DFT results

r²SCAN gives SrHgF4 (P4/mmm) a conduction-band effective mass parallel to the ab plane of 0.51 mₑ and a conduction-band effective mass along c of 0.61 mₑ.
r²SCAN gives rhombohedral TiZrBa2S6 (R-3m) a V/N of 24.4 Å3/atom.
r2SCAN+rVV10 gives tetragonal Sr4SbAsO (I4mm) a G-modulus of 31.5 GPa, an E-modulus of 77.1 GPa, a Poisson's ratio (μ) of 0.23, a theoretical density of 4.62 g/cm3, a bulk modulus (K) of 46.5 GPa and a universal anisotropy of 0.08.
HSE predicts that triclinic MnPrGeO5 (P-1) (remark: 4f moments left out) has a maximum absolute local magnetic moment on Mn (atomic-sphere integration) of 3.29 μB.